Calculated properties

polar orthorhombic (Pca21) Hf0.75Zr0.25O2 with Al on 6.25% of the cation sites and compensating vacancies on 1.56% of the O sites, stress-free, one quasi-random Hf23Zr7Al2O63 cell, uniform polarization reversal with the polar and spacer layers swapping roles / HSE06 on r2SCAN+rVV10 geometries (remark: not checked against measurements) / ferroelectric switching barrier: 43.8 meV per formula unit
wurtzite GaN alloyed with Be and Ti at 16.7% and 16.7% of the cation sites, respectively, stress-free, one quasi-random Ga32Be8Ti8N48 cell, lowest unconstrained path found for polarization reversal in 48 formula units / HSE06 on r2SCAN+rVV10 geometries (remark: not checked against measurements) / ferroelectric switching barrier: 85.0 meV per formula unit
polar orthorhombic (Pca21) HfO2 with La on 3.12% of the cation sites and P on 3.12% of the cation sites, stress-free, one quasi-random Hf30LaPO64 cell, uniform polarization reversal with oxygen crossing the cation planes, through Pbcm / HSE06 on r2SCAN+rVV10 geometries (remark: not checked against measurements) / ferroelectric switching barrier: 194.2 meV per formula unit
polar orthorhombic Hf0.75Zr0.25O2 with Si substituting for 6.25% of the cations, stress-free, one quasi-random Hf23Zr7Si2O64 cell, uniform polarization reversal with oxygen crossing the cation planes, through Pbcm / r2SCAN+rVV10 (remark: not checked against measurements) / ferroelectric switching barrier: 186.3 meV per formula unit / relative energy of the reversed state (initial state = 0, dopants not redistributed): -0.7 meV per formula unit / spontaneous polarisation along c, taken as half the switched charge: 81.5 μC cm⁻²
wurtzite AlN with Be on 25% of the cation sites and Sn on 25% of the cation sites, stress-free, one quasi-random Al24Be12Sn12N48 cell, lowest unconstrained path found for polarization reversal in 48 formula units / HSE06 on r2SCAN+rVV10 geometries (remark: not checked against measurements) / ferroelectric switching barrier: 71.1 meV per formula unit
Pca2₁ HfO2 with 6.25% Sc on cation sites, compensated by vacancies on 1.56% of O sites, (001) film at +1% biaxial strain, one quasi-random Hf30Sc2O63 cell, uniform polarization reversal with the polar and spacer layers swapping roles / r²SCAN (remark: not checked against measurements) / ferroelectric switching barrier: 31.4 meV per formula unit / relative energy of the reversed state (initial state = 0, dopants not redistributed): 8.8 meV per formula unit / spontaneous polarisation along c, taken as half the switched charge: 44.9 μC cm⁻²
wurtzite AlN alloyed with Zn and Sn at 25% and 25% of the cation sites, respectively, stress-free, one quasi-random Al24Zn12Sn12N48 cell, uniform polarization reversal through the layered hexagonal structure / GGA-PBEsol (remark: not checked against measurements) / ferroelectric switching barrier: 271.7 meV per formula unit / relative energy of the reversed state (initial state = 0, dopants not redistributed): -2.5 meV per formula unit / spontaneous polarisation along c, taken as half the switched charge: 126.8 μC cm⁻²
wurtzite GaN alloyed with Be and Hf at 8.33% and 8.33% of the cation sites, respectively, stress-free, one quasi-random Ga40Be4Hf4N48 cell, uniform polarization reversal through the layered hexagonal structure / DFT-LDA (remark: not checked against measurements) / ferroelectric switching barrier: 362.3 meV per formula unit / relative energy of the reversed state (initial state = 0, dopants not redistributed): -5.9 meV per formula unit / spontaneous polarisation along c, taken as half the switched charge: 132.5 μC cm⁻²
polar orthorhombic Hf0.5Zr0.5O2 with Ti substituting for 12.5% of the cations, (111) film at -2% biaxial strain, one quasi-random Hf14Zr14Ti4O64 cell, uniform polarization reversal with oxygen crossing the cation planes, through Pbcm / r²SCAN (remark: not checked against measurements) / ferroelectric switching barrier: 114.3 meV per formula unit / relative energy of the reversed state (initial state = 0, dopants not redistributed): -2.7 meV per formula unit / spontaneous polarisation along c, taken as half the switched charge: 68.5 μC cm⁻²
polar orthorhombic (Pca21) ZrO2 with Sc on 12.5% of the cation sites and compensating vacancies on 3.12% of the O sites, (001) film at +2% biaxial strain, one quasi-random Zr28Sc4O62 cell, uniform polarization reversal with the polar and spacer layers swapping roles / r2SCAN+rVV10 (remark: not checked against measurements; the polar phase is strongly distorted) / ferroelectric switching barrier: 21.9 meV per formula unit / relative energy of the reversed state (initial state = 0, dopants not redistributed): 18.0 meV per formula unit / spontaneous polarisation along c, taken as half the switched charge: 33.9 μC cm⁻²
wurtzite Al0.67Sc0.33N alloyed with Mg and Si at 2.08% and 2.08% of the cation sites, respectively, stress-free, one quasi-random Al30Sc16SiMgN48 cell, lowest unconstrained path found for polarization reversal in 48 formula units / r2SCAN+rVV10 (remark: not checked against measurements) / ferroelectric switching barrier: 60.6 meV per formula unit
La,Ta-codoped polar orthorhombic ZrO2 (Pca2₁) with 6.25% La and 6.25% Ta on the cation sites, (001) film at -2% biaxial strain, one quasi-random Zr28La2Ta2O64 cell, lowest unconstrained path found for polarization reversal in 32 formula units / r2SCAN+rVV10 (remark: not checked against measurements) / ferroelectric switching barrier: 18.8 meV per formula unit